Calculated properties

- BaTiAs2O8 (P-3, trigonal): HSE06 calculated min. direct gap 4.855 eV